Simulation summary

According to vdW-DF-cx, a (001)-oriented film of Rh2Ni3 (about 13 Å thick ({110} on the underlying cubic axes), with Pt for the outermost Ni) (remark: doubtful) has a WF of 5.3 eV.

According to vdW-DF, a (100) film of InSnBi (about 9 Å thick, with Au for the outermost In) has a WF of 4.1 eV.

At the WC level, the (100) surface of Zr2WGe2 [P4/mbm] (6.8 Å film) shows a WF of 3.7 eV.

According to rev-vdW-DF2, the Co2Ge(001) surface [P4/nmm, tetragonal] (17.5 Å film) has a WF of 4.8 eV.

According to HSE06+D3(BJ), a freestanding sheet of Zr2NbTe6 [C2/m, monoclinic] (2 layers) has a WF of 4.8 eV.

At the HISS level, a sheet of TaWO4 [Cm] (1 layer) (remark: doubtful) shows a WF of 7.8 eV.

According to DFT-HSE06, the (110) surface of ZrNbRu2 [Fm-3m] (9.0 Å film) has a WF of 4.4 eV.

At the DFT-PBEsol level, the TaRh(001) surface [P4/nmm, tetragonal] (17.9 Å film) shows a WF of 3.8 eV.

At the DFT-HSE06 level, the (100) surface of Si4CGe3 [I-42m] (5.2 Å film) shows a WF of 4.6 eV.

According to optB88-vdW, the HfAlC2(110) surface [P4/mmm, tetragonal] (6.8 Å film) has a WF of 4.6 eV.

According to HSEsol, the Sc5Co(100) surface [C2/m, monoclinic] (20.3 Å film) has a WF of 3.2 eV.

At the DFT-HSE06 level, the AuSb(001) surface [Pnma, orthorhombic] (11.2 Å film) shows a WF of 4.8 eV.

At the DFT-r2SCAN level, a (110)-oriented film of LaYAgCu (about 8 Å thick, with Zn for the outermost Ag) shows a WF of 3.2 eV.

At the optB88-vdW level, the (110) surface of AuGeP2 [I-42d] (5.9 Å film) shows a WF of 5.3 eV.

According to HSEsol, a (10-10)-oriented film of Zr8NO2 (about 12 Å thick (on the ordered crystal's own axes), with Se for the outermost O) has a WF of 3.4 eV.

According to DFT-PBEsol, a (10-10) film of Y2RhGa3 (about 14 Å thick (on the ordered crystal's own axes), with In for the outermost Ga) has a WF of 3.3 eV.